Simulation summary

Ni9Cu2Ga [P4/mmm]; r2SCAN meta-GGA; B_0 204 GPa
CuMg2InS4 [I-42m]; r2SCAN meta-GGA; B_0 66 GPa
Y8RhPd2 [C2/m]; r2SCAN meta-GGA; B_0 59 GPa
Sr2In2Al [C2/m]; r2SCAN meta-GGA; B_0 37 GPa
CuPtPS2 [Cmc2_1]; r2SCAN meta-GGA; B_0 129 GPa
Hf4RhPd3 [Pm]; r2SCAN meta-GGA; B_0 157 GPa
MnCoZn2 [I4/mmm]; r2SCAN meta-GGA; B_0 119 GPa
AgTaF6 (silver hexafluorotantalate) [P4_2/mcm]; r2SCAN meta-GGA; B_0 41 GPa
YCo [R-3m]; r2SCAN+rVV10; B_0 62 GPa
Sr3Ga2P4 [Pnnm]; r2SCAN+rVV10; B_0 52 GPa
HfGeSe4 [Cmc2_1]; r2SCAN+rVV10; B_0 32 GPa
RhPtCuIn [F-43m]; r2SCAN meta-GGA; B_0 189 GPa
La8ZnGa2 [C2/m]; r2SCAN meta-GGA; B_0 34 GPa
CaRh4In8 [I4/mmm]; r2SCAN meta-GGA; B_0 109 GPa
LiNbO3-type magnesium metastannate; r2SCAN meta-GGA; B_0 175 GPa
Ti4C2BiAs [P-6m2]; r2SCAN meta-GGA; B_0 145 GPa
Ag2NiF4 [Pbam]; r2SCAN+U; B_0 74 GPa
Pt2GaGe [P2_1/m]; r2SCAN meta-GGA; B_0 151 GPa
Ba6IrCu [R-3]; r2SCAN meta-GGA; B_0 12 GPa
SrBiIn2O6 [R3]; r2SCAN meta-GGA; B_0 127 GPa
SiH3I [P2_1/c]; r2SCAN+rVV10; B_0 8 GPa
Ta2RhAu [Pmmm]; r2SCAN meta-GGA; B_0 234 GPa
La2Mg4CoPt [Amm2]; r2SCAN meta-GGA; B_0 54 GPa
TiTa3C4 [Pm-3m]; r2SCAN meta-GGA; B_0 323 GPa
GeSb4Te4 [P-3m1]; r2SCAN+rVV10; B_0 37 GPa
Ba3Rh2In4 [C2/m]; r2SCAN meta-GGA; B_0 38 GPa
NdCu4Al8 [I4/mmm]; r2SCAN meta-GGA; B_0 111 GPa
C16H20MnN6O8 [P-1]; r2SCAN+rVV10; B_0 25 GPa
Mn11Si5 [Pm-3m]; r2SCAN meta-GGA; B_0 214 GPa
Ba3Ag2In [Cmmm]; r2SCAN meta-GGA; B_0 25 GPa
Ta6NbMo [Cmmm]; r2SCAN meta-GGA; B_0 205 GPa
Zr (zirconium) [P6_3/mmc]; r2SCAN meta-GGA; B_0 90 GPa; vs lab value: Zr (hcp, P63/mmc): bulk modulus 94.9 GPa